monoclinic HfO$_{2}$, lutetium dopant on a hafnium site next to copper in an interstitial position, charge +1, spin 1/2, about C1 symmetry, nucleus: Hf with 7 O at 2.05 to 2.20 Å and 1 Cu at 2.55 Å, 2.55 Å from the atom with the most spin by PBEsol on HSE06 geometries → net spin on the atom (in its Voronoi cell) -0.004 electrons
zinc-blende GaP (F-43m), P on Ga's site, charge -1, spin 1/2, about C3v symmetry, nucleus: Ga with 4 P at 2.32 to 2.38 Å, 4.66 Å from the atom with the most spin, mean of 3 alike by r²SCAN on HSE06 geometries → net spin on the atom (in its Voronoi cell) 0.002 electrons
4H-SiC (P6$_{3}$mc), rhodium in an interstitial position, 4H polytype, charge 0, spin 1/2, about C1 symmetry, nucleus: Si with 4 C at 1.85 to 2.03 Å and 1 Rh at 2.26 Å, 1.97 Å from the atom with the most spin by DFT-HSE06 → net spin on the atom (in its Voronoi cell) 0.003 electrons, net s spin on the atom (in its PAW sphere) -0.002 electrons, net p spin on the atom (in its PAW sphere) -0.006 electrons, net d spin on the atom (in its PAW sphere) 0.008 electrons
ZrHfO$_{4}$ (Pc), carbon dopant on an oxygen site next to a carbon dopant on an oxygen site, polar orthorhombic phase, Hf and Zr in alternate (001) planes, charge +1, spin 1/2, on the O site with 2 Hf and 2 Zr at a mean 2.19 Å and the O site with 2 Hf and 2 Zr at a mean 2.19 Å, about C1 symmetry, nucleus: C with 1 C at 1.30 Å, 2 Zr at 2.24 to 2.28 Å and 2 Hf at 2.43 to 2.62 Å, part of the defect and with the most spin by r²SCAN on HSE06 geometries (remark: this charge is never the stable one) → net spin on the atom (in its Voronoi cell) 0.280 electrons
diamond cubic Si (Fd$\bar{3}$m), substitutional bismuth dopant next to a single vacancy, charge +1, spin 1, about Cs symmetry, nucleus: Si with 3 Si at 2.34 to 2.37 Å and 1 Bi at 2.77 Å, 4.52 Å from the atom with the most spin by DD-PBE0 on HSE06 geometries (remark: the ground state is unsure) → net spin on the atom (in its Voronoi cell) 0.033 electrons
bixbyite Y$_{2}$O$_{3}$, hafnium dopant on an yttrium site next to a zirconium dopant on an yttrium site, charge +1, spin 1/2, on the Y site with 6 O at a mean 2.28 Å and the Y site with 6 O at a mean 2.28 Å, about C1 symmetry, nucleus: Hf with 6 O at 2.09 to 2.13 Å, part of the defect, 4.04 Å from the atom with the most spin by r²SCAN on HSE06 geometries → net spin on the atom (in its Voronoi cell) 0.009 electrons
ZnGaInO$_{4}$ (P2/m), tungsten dopant on an indium site next to a zinc vacancy, Ga and Zn ordered in rows, charge 0, spin 1/2, on the In site with 6 O at a mean 2.19 Å, about C1 symmetry, nucleus: W with 7 O at 1.87 to 2.60 Å, part of the defect and with the most spin by PBEsol on HSE06 geometries (remark: sensitive to the k-mesh) → net spin on the atom (in its Voronoi cell) 0.599 electrons
beta-Ga$_{2}$O$_{3}$, selenium dopant on an oxygen site, charge +3, spin 1/2, on the O site with 3 Ga at a mean 1.91 Å, about C1 symmetry, nucleus: Se with 1 O at 1.78 Å and 3 Ga at 2.51 to 2.89 Å, part of the defect and with the most spin by DD-PBE0 on HSE06 geometries (remark: this charge is never the stable one) → net spin on the atom (in its Voronoi cell) 0.588 electrons
β-Si$_{3}$N$_{4}$, germanium dopant on a silicon site next to a silicon-on-nitrogen antisite defect, charge +2, spin 1/2, on the N site with 3 Si at a mean 1.74 Å, about Cs symmetry, nucleus: Si with 4 N at 1.73 to 1.74 Å, 4.81 Å from the atom with the most spin, mean of 2 alike by r²SCAN on HSE06 geometries → net spin on the atom (in its Voronoi cell) 0.008 electrons
hexagonal La2O3 (P-3m1), Si on La's site, charge 0, spin 1/2, about Cs symmetry, nucleus: Si with 4 O at 1.65 to 1.68 Å, part of the defect, 3.95 Å from the atom with the most spin by DFT-HSE06 (remark: this charge is never the stable one; probably depends on the cell's size) → net spin on the atom (in its Voronoi cell) 0.004 electrons, net s spin on the atom (in its PAW sphere) 0.002 electrons, net p spin on the atom (in its PAW sphere) 0.001 electrons, net d spin on the atom (in its PAW sphere) 0.001 electrons
diamond-cubic Ge (Fd$\bar{3}$m), substitutional bismuth dopant next to a substitutional carbon dopant, at the measured lattice, charge 0, spin 1/2, about C3v symmetry, nucleus: Bi with 1 C at 2.56 Å and 3 Ge at 2.71 to 2.72 Å, part of the defect, 2.56 Å from the atom with the most spin by DD-PBE0 on HSE06 geometries → net spin on the atom (in its Voronoi cell) 0.064 electrons
zinc-blende GaAs, nitrogen dopant on an arsenic site next to a selenium dopant on an arsenic site, charge 0, spin 1/2, about Cs symmetry, nucleus: Se with 4 Ga at 2.53 to 2.70 Å, part of the defect, 2.7 Å from the atom with the most spin by DFT-HSE06 (remark: this charge is never the stable one; the cell is far too small for this state) → net spin on the atom (in its Voronoi cell) 0.018 electrons, net s spin on the atom (in its PAW sphere) 0.002 electrons, net p spin on the atom (in its PAW sphere) 0.005 electrons, net d spin on the atom (in its PAW sphere) 0.001 electrons
α-Al$_{2}$O$_{3}$, lanthanum dopant on an aluminum site next to copper in an interstitial position, charge +3, spin 1, about C1 symmetry, nucleus: Cu with 6 O at 1.87 to 1.93 Å and 1 Al at 2.27 Å, part of the defect and with the most spin by DD-PBE0 on HSE06 geometries → net spin on the atom (in its Voronoi cell) 1.045 electrons
wurtzite AlN, oxygen dopant on a nitrogen site next to a zirconium dopant on an aluminum site, charge 0, spin 1, about Cs symmetry, nucleus: Al with 4 N at 1.84 to 1.90 Å, 3.26 Å from the atom with the most spin, mean of 2 alike by DFT-HSE06 (remark: the ground state is unsure) → net spin on the atom (in its Voronoi cell) 0.012 electrons, net s spin on the atom (in its PAW sphere) 0.003 electrons, net p spin on the atom (in its PAW sphere) 0.004 electrons, net d spin on the atom (in its PAW sphere) 0.001 electrons
rutile SnO$_{2}$ (P4$_{2}$/mnm), indium dopant on a tin site next to an indium dopant on a tin site, charge -1, spin 1/2, about Cs symmetry, nucleus: Sn with 6 O at 2.01 to 2.12 Å, 2.12 Å from the atom with the most spin by r²SCAN on HSE06 geometries → net spin on the atom (in its Voronoi cell) -0.007 electrons
zircon (ZrSiO$_{4}$), lanthanum dopant on a zirconium site next to hydrogen in an interstitial position, charge +2, spin 1, about C1 symmetry, nucleus: La with 8 O at 2.32 to 2.48 Å and 1 H at 2.67 Å, part of the defect, 4.73 Å from the atom with the most spin by DD-PBE0 on HSE06 geometries (remark: the defect's images may have set the spin's place) → net spin on the atom (in its Voronoi cell) 0.011 electrons
rutile TiO$_{2}$ (P4$_{2}$/mnm), chromium dopant on a titanium site, charge +1, spin 1/2, about C1 symmetry, nucleus: Ti with 6 O at 1.92 to 2.00 Å, 2.96 Å from the atom with the most spin by PBEsol on HSE06 geometries → net spin on the atom (in its Voronoi cell) 0.008 electrons
bixbyite In$_{2}$O$_{3}$, molybdenum dopant on an indium site next to an indium vacancy, charge +1, spin 1/2, on the In site with 6 O at a mean 2.18 Å and the In site with 6 O at a mean 2.19 Å, about C1 symmetry, nucleus: O with 4 In at 2.16 to 2.22 Å, 2.66 Å from the atom with the most spin by r²SCAN on HSE06 geometries (remark: this charge is never the stable one) → net spin on the atom (in its Voronoi cell) 0.075 electrons
α-quartz GeO$_{2}$ (P3$_{1}$21), hafnium dopant on a germanium site next to a silicon dopant on a germanium site, charge +1, spin 1/2, about C1 symmetry, nucleus: Hf with 4 O at 1.90 to 2.10 Å, part of the defect, 2.1 Å from the atom with the most spin by DD-PBE0 on HSE06 geometries (remark: HSE06, which gave the structure, may spread the hole too far) → net spin on the atom (in its Voronoi cell) -0.015 electrons
hafnon (HfSiO$_{4}$), phosphorus dopant on a silicon site next to a titanium dopant on a hafnium site, charge -3, spin 1, about C1 symmetry, nucleus: Hf with 8 O at 2.11 to 2.35 Å, 3.55 Å from the atom with the most spin by r²SCAN on HSE06 geometries → net spin on the atom (in its Voronoi cell) 0.008 electrons
C (Fd-3m), Ru on C's site, charge -1, spin 1/2, about C3v symmetry, nucleus: Ru with 12 C at 1.81 to 2.58 Å, part of the defect and with the most spin by PBEsol on HSE06 geometries → net spin on the atom (in its Voronoi cell) 0.236 electrons